Crystal & Symmetry & Case & Theory & Remark & Result & experiment \\
\hline
trigonal AlBPSb & P3m1 & - & PBEsol & without LO-TO splitting & highest optical phonon frequency at Γ 660 cm-1 & - \\
trigonal ZrGeC$_2$ & P3m1 & - & PET-OMAD-S (machine-learned potential) & - & E$_f$ 0.25 eV/atom & - \\
delafossite CuAlO2 & R-3m & - & PBE & - & modulus of rigidity (Hill average) 79.18 GPa; E$_{VRH}$ 205.4 GPa; C$_{11}$ 284.7 GPa; C$_{12}$ 75.04 GPa; C$_{13}$ 82.14 GPa & - \\
cubic RbNa$_3$Br$_4$ & Pm$\bar{3}$m & - & PBEsol & - & E$_f$ -1.65 eV/atom & - \\
chalcopyrite-type LiPN$_2$ & - & at 5 GPa & PBEsol & - & hole effective mass (harmonic mean over directions) 1.214 m0 & - \\
trigonal RuIrAgMo & P3m1 & - & PET-MAD-S 1.6 (machine-learned potential) & - & C$_{44}$ 43.95 GPa; Poisson's ratio (Voigt–Reuss–Hill average) 0.336; polycrystalline longitudinal sound velocity 4.746 km s⁻¹; polycrystalline transverse sound velocity 2.361 km s⁻¹; Debye temperature from elastic constants 320.0 K & - \\
zinc-blende ZnSe & F-43m & +2% biaxial strain in the (111) plane & PET-OMat-S+D3(BJ) (machine-learned potential) & - & lowest optical phonon frequency at Γ (imaginary shown as negative) 197.2 cm-1 & - \\
tetragonal InGaPSb & P4mm & on the lattice of InGaAsSb & r2SCAN & - & average nearest-neighbor distance 2.624 Å; ⟨d$_{NN}$⟩ (P site, 5-fold coordination) 2.718 Å & - \\
B2 VRu & Pm-3m & +3.6% shear strain between [001] and [110] & r2SCAN & - & computed energy gap 0.00 eV & unstrained VRu (CsCl type, Pm-3m): band gap = 0 eV (a metal, no gap) \\
orthorhombic NbPd$_2$ & Immm & - & PBEsol & - & polycrystalline transverse sound velocity 2.821 km s⁻¹; Debye temperature from elastic constants 379.7 K & - \\
tetragonal TaNbW$_2$ & P4/mmm & - & MACE-MPA-0 (machine-learned potential) & - & modulus of rigidity (Hill average) 91.35 GPa; E$_{VRH}$ 247.5 GPa; C$_{11}$ 397.7 GPa; C$_{12}$ 263.4 GPa; C$_{13}$ 192.7 GPa; C$_{33}$ 461.5 GPa & - \\
tetragonal IrS$_2$ & P4$_2$/mnm & - & PBEsol & - & lowest optical phonon frequency at Γ (imaginary shown as negative) -114.4 cm-1 & - \\